DFT results

Experiment gives SiO2 (amorphous) a mean surface energy of 0.27 J/m² (surface enthalpy). With DFT-PBE, we obtain for the (100) face of low cristobalite (silica) (t_film = 5.1 Å) a surface energy per unit area of 0.65 J/m^2. With DFT-PBEsol, we obtain for the (001) face of baddeleyite-type hafnium oxide (t_film = 7.9 Å) an ionization potential (IP) of 7.22 eV. Calculations on the (0001) face of hcp rhodium (t_film = 15.2 Å) with DFT (LDA) (remark: doubtful: it includes the strain energy of another functional's geometry) yield a surface energy per unit area of 2.56 J/m^2. Calculations on the (11-20) face of AsGa2N (P3m1, trigonal) (t_film = 5.4 Å) with PBEsol+D3(BJ) (remark: doubtful: it includes the strain energy of another functional's geometry) yield a surface energy per unit area of 0.78 J/m^2. Calculations on Mn substituting for Mg (site 3 of 3) in Mg5Se2Te3 (C2/m) (1 in 15) with WC yield a net spin magnetic moment per cell of 5 μB and a maximum spin magnetic moment on a single atom of 4.554 μB. As measured, CdTe (F-43m) has a longitudinal speed of sound of 3.4 km/s (zincblende, 300 K), a transverse speed of sound of 1.7 km/s (zincblende, 300 K) and a Debye temperature of 160 K (cubic). Calculations on cadmium telluride with revPBE+D3(BJ) yield a longitudinal wave velocity of the polycrystalline aggregate of 3.214 km s⁻¹, an aggregate shear-wave velocity V_S of 1.467 km s⁻¹ and a Debye temperature Θ_D from the average sound velocity of 151.7 K. With DFT-PBEsol, we obtain for Ga(Al) in Al2CoIr (P4/mmm, tetragonal) (dopant: Ga, 25%) (remark: doubtful: the average over energy may be far from the value at the Fermi level itself, and can even change the other way) a N(E) within ~0.4 eV of E_F of 0.343 states/eV per atom. Calculations on GeSb2Se4 (R3m, rhombohedral) with rev-vdW-DF2 yield an atomic volume of 25.9 Å³/atom. With DFT-PBE, we obtain for Fe(Mo) (next to 3 S, 2 Se and 1 Te) in a sheet of Mo2S2SeTe (dopant: Fe, 8.33%) (remark: doubtful) an electron affinity of 3.96 eV. Measurements on CdO (Fm-3m) find a mean surface energy of 0.5 J/m² (rough surface enthalpy from heat of dissolution of powder, heat of solution calorimetry). With MACE-MPA-0 (machine-learned potential), we obtain for the (110) face of monteponite (cadmium oxide) (t_film = 6.8 Å) a surface energy per unit area of 1.08 J/m^2. Calculations on the (0001) surface of β-Ge3N4 (P63/m) (6.2 Å film) with DFT-PBEsol yield a surface energy per unit area of 2.07 J/m^2. Calculations on neutral Vac(Al) in rocksalt aluminum arsenide (Fm-3m, cubic) (Al-rich case, periodic cell with 54 atoms) with DFT-PBEsol (remark: doubtful) yield an energy of formation of 1.58 eV. Calculations on a sheet of HfSTe (under +2.4% of biaxial strain in its plane) with DFT-PBEsol yield an ionization potential (IP) of 4.69 eV. With vdW-DF-cx, we obtain for Bi(S) in sulfur (P3_121, trigonal) (1 in every 27 substituted) (remark: doubtful: it includes the strain energy of another functional's geometry) a substitution energy of 0.61 eV. With DFT (LDA), we obtain for neutral Vac(Te) (site 1 of 4) in MoTe4Zr (P2_1/m, monoclinic) (24-atom supercell, referenced to the pure elements) (remark: doubtful: it includes the strain energy of another functional's geometry) an energy of formation of 3.38 eV. With DFT-PBE, we obtain for Hf(Ti) (next to 4 Li and 8 Ti) in AgLiTi2 (P4mm, tetragonal) (dopant: Hf, 6.25%) a N(E) within ~0.4 eV of E_F of 0.609 states/eV per atom. With DFT-PBE, we obtain for Na2Te (Pnma) a lattice constant a of 7.962 Å, a unit-cell parameter b of 4.805 Å and a lattice parameter c of 9.395 Å. Calculations on neutral Vac(Al) (site 1 of 4) in Al4As2InP3 (R3m, rhombohedral) (simulation box of 40 atoms) with DFT-PBE (remark: doubtful: the moment doesn't fit the electron count, so bands are partly filled on this k-mesh) yield a net spin magnetic moment per cell of 1.223 μB and a maximum spin magnetic moment on a single atom of 0.127 μB. With DFT-PBE, we obtain for neutral H(i) in GeSi5 (P2/m, monoclinic) (simulation box of 24 atoms) a largest host-atom relaxation distance of 0.445 Å. With PW91, we obtain for an ultrathin sheet of NbS4Ta (Cm, monoclinic) (layer number N = 1) a N(E) within ~0.2 eV of E_F of 0.759 states/eV per atom. Calculations on the (100) surface of PbCaO2 (Pmma) (7.4 Å film) with LAK yield an ionization potential (IP) of 3.40 eV. With DFT (LDA), we obtain for neutral Vac(S) (next to 3 Ga) in Ga3InS2Se2 (P3m1, trigonal) (32-atom supercell, referenced to the pure elements) (remark: doubtful: it includes the strain energy of another functional's geometry) an energy of formation of 3.50 eV. With GFN1-xTB (tight binding), we obtain for CoNiSi4 (C2/m, monoclinic) an atomic volume of 14.2 Å³/atom. Calculations on CHfN2Zr2 (Imm2, orthorhombic) with PET-OMAD-S (machine-learned potential) yield a ΔH_f of -1.69 eV per atom. With DFT-PBE, we obtain for the (100) face of PdSSe (Pca2_1, orthorhombic) (t_film = 5.7 Å) (remark: doubtful: it includes the strain energy of another functional's geometry) a surface energy per unit area of 0.59 J/m^2. Calculations on GeO8SiSn2 (Imm2, orthorhombic) with DFT-PBEsol yield a ΔH_f of -1.95 eV per atom. Calculations on In(Hg) (next to 3 Se and 1 Te) in Hg2SeTe (R3m, rhombohedral) (1 in every 14 substituted) with DFT-PBEsol yield a substitution energy of -0.36 eV. In the lab, LiI (Fm-3m) shows a formation enthalpy of -270.3 kJ/mol (cubic, 298 K). With DFT (LDA), we obtain for lithium iodide (Fm-3m, cubic) (remark: doubtful: it includes the strain energy of another functional's geometry) a ΔH_f of -1.52 eV per atom. Calculations on the (010) face of IrO5W (Amm2, orthorhombic) (t_film = 9.8 Å) with DFT-PBE (remark: doubtful: it includes the strain energy of another functional's geometry) yield a surface energy per unit area of 0.72 J/m^2. Calculations on a sheet of PbGePBr (Pmn21) (1 layer) with hybrid DFT (HSE06) yield a calculated E_gap of 1.23 eV. Calculations on the (11-20) face of AlAsGaN (P3m1, trigonal) (t_film = 5.3 Å) with DFT-PBE yield an ionization potential (IP) of 4.99 eV. Calculations on CdN2Zr (R-3m, rhombohedral) with DFT-PBE yield an effective mass of electrons of 0.84 m0.